According to DFT (r2SCAN), B20 RhGe (P213) (r2SCAN structure) has an areal ballistic conductance for transport normal to the (001) plane of 0.125 ×10¹⁵ S/m², an areal ballistic conductance for transport normal to the (110) plane of 0.122 ×10¹⁵ S/m² and an areal ballistic conductance for transport normal to the (111) plane of 0.123 ×10¹⁵ S/m².
At the transition-state theory on r²SCAN+rVV10 level, the reaction Mo(C6H6)2 → C12H11Mo* + H* (by C-H scission) at a full inhibitor layer of (dimethylamino)trimethylsilane (bound by SiMe3(NMe2) → SiC5H14N* + ½ H2; 2.0 per nm²), less one molecule per cell, on bare Mo(110) (1.54 nm² cell, gas at 10 Pa) (remark: not checked against measurements; a structure isn't fully relaxed; with estimated vibrations) shows a log10 of the net rate per site in s⁻¹ at 150 °C, ignoring competing reactions of 4.2, a log10 of the net rate per site in s⁻¹ at 250 °C, ignoring competing reactions of 4.2 and a log10 of the net rate per site in s⁻¹ at 350 °C, ignoring competing reactions of 4.1.
At the r²SCAN on r²SCAN+rVV10 geometries level, a Cl atom (bonded to As; one of 3 alike) of gaseous arsenic trichloride (AsCl3) (molecule in vacuo) shows a Bader charge on Cl in the ground state of -0.44 e and a Bader charge of Cl with the core hole (hole charge included) of 0.17 e.
At the ωB97M-V//PBE0-D3(BJ) level, the gas-phase reaction Mo(N(CH3)2)4 → Mo(N(CH3)2)3 + N(CH3)2 (remark: not checked against measurements) shows a ΔH_rxn at 298 K of 292.1 kJ mol⁻¹.
At the optB88-vdW//rev-vdW-DF2 level, CCCC on Si-terminated NbSi2(10-12) (remark: the same calculation in rev-vdW-DF2 missed its lab check) shows an energy of formation from CH4(g) and H2(g) of 5.50 eV.
According to r²SCAN+rVV10, trilayer WSe2–MoSe2–WSe2 stacked AbA–BcB–CbC from the bottom up (registry given bottom first, anions in caps, strained to a shared lattice constant a) (remark: not checked against measurements) has a valence band edge E_v at the zone centre relative to the vacuum above the top surface of -5.208 eV, a layer-projected weight of the valence band maximum (VBM) on layer 1 from the bottom of 20 %, a layer-projected weight of the valence band maximum (VBM) on layer 2 from the bottom of 53 %, a layer-projected weight of the valence band maximum (VBM) on layer 3 from the bottom of 27 %, an E_CBM(K) − E_vac (top side) of -3.976 eV and a layer 1 contribution to the CBM (layers counted from the bottom) of 0.00 %.
According to transition-state theory on RPBE//r²SCAN+rVV10, the etch step F2(g) → F (on a further Si) + F (on a further Si and its neighbour Si), with the surface's Si-Si parted (the first reaction of F2 near the C-Si dimer bond of (*Si)2(*SiF)CF; C in place of the reacting Si atom) on Si(100)-(2×1), with one F on each dimer atom (1.18 nm² cell) (remark: r2SCAN+rVV10 missed its lab check on barriers; another bond may react more easily) has a decadic logarithm of the barrier-crossing frequency per vacant site in s⁻¹ from the gas at 1 Torr and 25 °C of -1.0, a decadic logarithm of the barrier-crossing frequency per vacant site in s⁻¹ from the gas at 1 Torr and 250 °C of 0.8 and a decadic logarithm of the barrier-crossing frequency per vacant site in s⁻¹ from the gas at 1 Torr and 600 °C of 2.0.
According to r²SCAN+rVV10, the reaction O-[C3H9Si]* + Hf(NMe2)4 → O-Hf(NMe2)3* + [C3H9Si]NMe2 (Hf(NMe2)4 = tetrakis(dimethylamido)hafnium) at a full inhibitor layer of (dimethylamino)trimethylsilane (bound by SiMe3(NMe2) + H* → SiC3H9* + C2H7N; 2.5 per nm²) on OH-terminated amorphous HfO2 (6.7 OH nm⁻²) (slab cell with a surface area of 1.19 nm²) (remark: not checked against measurements; an unconfirmed saddle; one patch of a glass that a learned potential made; other bonds change too) has an apparent activation energy relative to the separated reactants of 0.87 eV and an activation energy from the adsorbed state of 1.80 eV.